Computed values

Within HSE06 on r2SCAN geometries, an In atom (bonded to 6 O at 2.05 to 2.50 Å) in a-InGaZnO<sub>4</sub> (cooling rate 270 K/ps) (defect-free, quenched sample 7) (remark: such values missed their lab check, which had only other elements; a learned potential made the glass) is found to have a quadrupole coupling constant C_Q of ¹¹⁵In of 384 MHz.

Within DFT-r2SCAN, an In atom (bonded to 6 O at 2.14 to 2.27 Å) in amorphous In-Ga-Zn-O (In:Ga:Zn = 2:1:1) (defect-free, quenched sample 6) (remark: such values missed their lab check, which had only other elements; a learned potential made the glass) is found to have a quadrupole coupling constant C_Q of ¹¹⁵In of 98 MHz and a quadrupole asymmetry parameter η of 0.36.